Computed values

Formula & Space group & Case & Method & Result \\
\hline
FePd₃Pt₄(114) slab & I4/mmm & terminated by FePd₃Pt₄ over FePd₃Pt₄ & r2SCAN & moment within spheres of topmost atoms (Pt) 0.30 μB; moment within spheres of topmost atoms (Pd) 0.25 μB; moment within spheres of topmost atoms (Fe) 3.59 μB \\
face-centered cubic Pd(110) slab & - & terminated by Pd over Pd & r2SCAN & moment within spheres of topmost atoms (Pd) 0.42 μB \\
α-AgF₂(010) slab & - & terminated by F over Ag & r2SCAN & moment within spheres of topmost atoms (Ag) 0.48 μB \\
Sr2InIrO6 & P21/c & (010) surface, ending in O over O & r2SCAN & moment within spheres of topmost atoms (Ir) 0.87 μB \\
B₄Mn(110) slab & Immm & terminated by 2 B over Mn & r2SCAN & moment within spheres of topmost atoms (Mn) 0.48 μB \\
Co₃CuN(110) slab & Pm-3m & terminated by half a layer of Co over CoCuN & r2SCAN & moment within spheres of topmost atoms (Co) 1.87 μB \\
Cr₃Rh(111) slab & Pm-3n & terminated by half a layer of Cr over Rh & r2SCAN & moment within spheres of topmost atoms (Cr) 3.44 μB \\
CaIr₂O₆(0001) slab & P-31m & terminated by half a layer of Ca over 3 O & r2SCAN & moment within spheres of topmost atoms (Ir) 0.67 μB \\
Heusler Co₂MnSn(100) slab & - & terminated by half a layer of Co over MnSn & r2SCAN & moment within spheres of topmost atoms (Co) 1.83 μB \\
FeIr₃(112) slab & I4/mmm & terminated by FeIr₃ over FeIr₃ & r2SCAN & moment within spheres of topmost atoms (Fe) 3.37 μB \\
MnO₃Si clinopyroxene(010) slab & - & terminated by MnO₂ over Mn & r2SCAN+U & moment within spheres of topmost atoms (Mn) 3.91 μB \\
Co₂NbZr(10-1) slab & P2₁/m & terminated by Co over Zr & r2SCAN & moment within spheres of topmost atoms (Co) 1.43 μB \\
CuMnO₄V(100) slab & Cmcm & terminated by half a layer of O over CuMnVO₂, 2 O and CuMnVO₂ & r2SCAN+U & moment within spheres of topmost atoms (Mn) 4.01 μB \\
BaFeLa₂S₅(101) slab & I4/mcm & terminated by half a layer of S over La & r2SCAN & moment within spheres of topmost atoms (Fe) 3.23 μB \\
EuAl2Ge & Pnma & (001) surface, ending in Al over EuGe & r2SCAN & moment within spheres of topmost atoms (Eu) 6.81 μB \\
AlGd₃MnS₇(12-30) slab & P6₃ & terminated by 2 S over S & r2SCAN & moment within spheres of topmost atoms (Gd) 6.94 μB; moment within spheres of topmost atoms (Mn) 4.06 μB \\
FOPu(101) slab & P4/nmm & terminated by OF over Pu & r2SCAN & moment within spheres of topmost atoms (Pu) 4.36 μB \\
CuWO4 & P-1 & (001) surface, ending in half a plane of O over WO2 & r2SCAN & moment within spheres of topmost atoms (Cu) 0.62 μB \\
Fe₂Ga₂S₅(0001) slab & P6₃/mmc & terminated by S over Ga & r2SCAN+rVV10 & moment within spheres of topmost atoms (Fe) 3.28 μB \\
Gd₂InNi₂(110) slab & Cmmm & terminated by Gd over Ni & r2SCAN & moment within spheres of topmost atoms (Gd) 7.04 μB \\
ilmenite CoO₃Ti(10-14) slab & - & terminated by O over 2 O & r2SCAN+U & moment within spheres of topmost atoms (Co) 2.53 μB \\
In₃Pu(111) slab & Pm-3m & terminated by In3Pu over In3Pu & r2SCAN & moment within spheres of topmost atoms (Pu) 5.36 μB \\
GeVZr(103) slab & I4/mmm & terminated by half a layer of V over Ge & r2SCAN & moment within spheres of topmost atoms (V) 2.19 μB \\
CuMnTeO6 & P42nm & (110) surface, ending in 3 O over Cu2Mn2Te2O6 & r2SCAN & moment within spheres of topmost atoms (Cu) 0.78 μB \\
V2FeGe & Ama2 & (100) surface, ending in half a plane of V over VFeGe & r2SCAN & moment within spheres of topmost atoms (Fe) 2.25 μB \\
Co₃La₂(001) slab & Cmce & terminated by half a layer of Co over La & r2SCAN & moment within spheres of topmost atoms (Co) 0.59 μB \\
AlGd(100) slab & Pbcm & terminated by Al over Gd & r2SCAN & moment within spheres of topmost atoms (Gd) 7.37 μB \\
EuNiSi₂(110) slab & Cmcm & terminated by Eu over Si & r2SCAN & moment within spheres of topmost atoms (Eu) 6.80 μB \\
C₁₈H₂₀N₄NiO₆(1-10) slab & P-1 & terminated by H (out of H₂O) over H, half a layer of C, C, H (out of CH), C, H, C (out of CH), H, half a layer of C, CO, H, HO (out of H₂O) and N & r2SCAN+rVV10 & moment within spheres of topmost atoms (Ni) 1.66 μB \\
CaCo2As2 & I4/mmm & (001) surface, ending in half a plane of Ca over As & r2SCAN & moment within spheres of topmost atoms (Co) 0.84 μB \\
Cr₂O₃(10-11) slab & R-3c & terminated by O over Cr, O and Cr & r2SCAN+U & moment within spheres of topmost atoms (Cr) 2.17 μB \\
rock-salt VN & Fm-3m & (311) surface, ending in half a plane of N over V & r2SCAN & moment within spheres of topmost atoms (V) 0.34 μB \\